| Formula | Symmetry | Case | Functional | Result |
|---|---|---|---|---|
| cubic perovskite BiAlO3 | - | at 2.5 GPa | PBE | mean atomic volume 11 A^3/atom |
| FePt2Ni | P4/mmm, #123 | - | PBE | density of states N(E) averaged over approximately E_F ± 0.2 eV 0.768 states/eV per atom; ⟨v_F⟩ 3.768 10⁵ m/s; spin polarisation of the electronic states near the Fermi level -53.34 %; highest spin magnetic moment among all atomic sites 3.118 μ_B |
| Zr3CN2 | P-3m1, #164 | - | r2SCAN | density of states N(E) averaged over approximately E_F ± 0.4 eV 0.284 states/eV per atom; ΔE relative to the C2/m ordered structure (44% unlike pairs) 9.227 meV atom⁻¹ |
| Bi2TiAlO6 | Amm2, #38 | uniaxial strain ∥ [010]: +1% | PBEsol | density of states N(E) averaged over approximately E_F ± 0.2 eV 0.367 states/eV per atom; spin polarisation of the electronic states near the Fermi level 41.07 %; highest spin magnetic moment among all atomic sites 0.368 μ_B; strain energy 0.631 meV atom⁻¹; applied uniaxial stress (σ > 0 for tension) 1.914 GPa |